Computed values

compound	symmetry	case	method	remark	result
Sb2Te3	Pnma	free-standing 2D crystal, 2 monolayers	PBE+D3(BJ)	-	electron affinity (EA) 4.1 eV
GaAlNAs	R3m	(11-20) surface, 7.1 Å film	PET-OMat-S (machine-learned potential)	-	surface energy σ 0.1 J m-2
Sr2HfRuO6(100) slab	I4/m	8.5 Å thick	DFT (PBE)	-	electron affinity (EA) 4.2 eV
GaAlS3(001) slab	C2/m	13.5 Å thick	PBE+D3	-	calculated minimum direct energy gap 1.693 eV
Ti4Al2CN	P-3m1	-	r2SCAN meta-GGA	-	D(E) averaged from about 0.4 eV below to about 0.4 eV above EF 0.412 states/eV per atom
ordered Mg0.5Zn0.5O	R-3m	neutral Vac_Mg center, -1.6% biaxial strain in the (0001) plane (cubic {111}), 28-atom supercell, referenced to the pure elements	MACE-MPA-0+D3(BJ) (machine-learned potential)	-	formation energy E_f 6.5 eV
Cu2GaAlO4	P-3m1	neutral Vac_Cu center, vs. pure elements, 32 atoms/cell	MACE-MPA-0 (machine-learned potential)	-	formation energy E_f 0.7 eV
Pb6S5Se(100) slab	C2/m	12.6 Å thick	DFT (PBE)	doubtful: it includes the strain energy of another functional's geometry	surface energy σ 0.3 J m-2
SnGeSi2O8	P1	-	rigid-ion Morse (force field)	-	Hill-averaged shear modulus GH 21.67 GPa; Hill Young's modulus EH 56.76 GPa; max. Γ phonon freq. (computed cell) 1021 cm⁻¹; mixing energy relative to GeSiO4 and SnSiO4 in the C2 structure 0.319 meV per atom; polycrystalline Poisson's ratio ν (Hill average) 0.309; longitudinal wave velocity of the polycrystalline aggregate 5.212 km s⁻¹
YSc2InN4	C2/m	neutral Vac_In center, vs. pure elements, 32 atoms/cell	SevenNet-l3i5 (machine-learned potential)	-	formation energy E_f 2.5 eV
phenacite-type Ge3N4(0001) slab	-	6.2 Å thick	PET-OMat-S (machine-learned potential)	-	surface energy σ 1.9 J m-2
Bi2TeSe2	C2/m	free-standing 2D crystal, 1-layer	PET-MAD-S 1.6+D3(BJ) (machine-learned potential)	-	cleaving energy 0.3 J m-2
ordered In0.5Ga0.5N	Cm	-	PET-OMAD-S (machine-learned potential)	-	Hill-averaged shear modulus GH 70.78 GPa; Hill Young's modulus EH 183.7 GPa; polycrystalline Poisson's ratio ν (Hill average) 0.297; empirical-model Hv 10.69 GPa; longitudinal wave velocity of the polycrystalline aggregate 6.097 km s⁻¹; S-wave velocity of the polycrystalline material 3.274 km s⁻¹
ordered Ga0.625Al0.375N	P3m1	neutral Vac_Ga center (site 5 of 5), vs. pure elements, 48 atoms/cell	r2SCAN meta-GGA	-	formation energy E_f 7.4 eV
InAlS3(10-10) slab	R-3	7.3 Å thick	HSE06@PBE	-	valence band maximum below the vacuum level 7.1 eV
YLuV2O8	I-4	-	DFT (PBEsol)	-	hole eff. mass (directional harmonic avg.) 2.161 m_e
W2Mo2Se3STe4	-	free-standing 2D crystal	PET-OMat-S (machine-learned potential)	-	alloy formation energy referenced to the corresponding WMoS2Te2 and WMoSe2Te2 sheets -0.133 meV per atom
α-cristobalite-like CO2	P41212	(100) surface, 8.1 Å film	DFT-LDA	-	valence band maximum below the vacuum level 8.6 eV
Hg6MgZnS6Se2	Cm	-	r2SCAN meta-GGA	-	hole eff. mass (directional harmonic avg.) 0.155 m_e; mixing energy relative to Hg3ZnS3Se and Hg3MgS3Se in the Pm structure 0.407 meV per atom
PtCuSn2(10-10) slab	P-3m1	7.1 Å thick	PET-OMAD-S (machine-learned potential)	-	surface energy σ 0.9 J m-2
HfTiN2	P4/mmm	neutral N vacancy (next to 4 Hf and 2 Ti), 32-atom cell, from the pure elements	PET-MAD-S 1.6 (machine-learned potential)	-	formation energy E_f 3.1 eV
C54 TiSi2	Fddd	-	revPBE	-	D(E) averaged from about 0.2 eV below to about 0.2 eV above EF 0.371 states/eV per atom
A15 Nb3Ge	Pm-3n	neutral Ge vacancy, 32-atom cell	SCAN	-	D(E) averaged from about 0.4 eV below to about 0.4 eV above EF 1.020 states/eV per atom
hexagonal GaN(10-10) slab	-	8.4 Å thick	DFT (PBE)	-	surface energy σ 1.5 J m-2
ordered GaTe0.5Se0.5	-	free-standing 2D crystal	SCAN	doubtful	electron affinity (EA) 3.6 eV
L21 TiRu2Al(110) slab	-	17.0 Å thick	DFT (PBEsol)	-	average nearest-neighbor distance 2.566 Å; geometric slab thickness excluding atomic radii 14.97 Å; shortest interatomic distance 2.501 Å
HfZr3O8	Pmm2	P substituting for O (site 6 of 6), 1 in 16	RPBE	doubtful: the moment doesn't fit the electron count, so bands are partly filled on this k-mesh	calculated widest DOS gap near the Fermi level EF 1.420 eV; calculated gap between the highest occupied and lowest unoccupied levels 0.000 eV
ordered Sn0.5Ge0.5O2(010) slab	Cmmm	6.6 Å thick	LAK	-	calculated bandgap 2.0 eV
Ga3AlAs2P2(010) slab	Cm	7.9 Å thick	DFT (PBEsol)	-	calculated bandgap 1.0 eV
SiSb2O7	P6_3/m	-	DFT (PBEsol)	-	calculated bandgap 1.6 eV
Al5P2As3	R3m	Pb substituting for Al (site 3 of 5), 1 in 15	DFT-LDA	doubtful	net spin magnetization integrated over the cell 0.211 μ_B; largest atomic spin magnetic moment 0.046 μ_B
CsRbNi2Cl6	P-6m2	-	DFT-LDA	doubtful: it includes the strain energy of another functional's geometry	mixing energy relative to CsNiCl3 and RbNiCl3 in the P63/mmc structure 2.704 meV per atom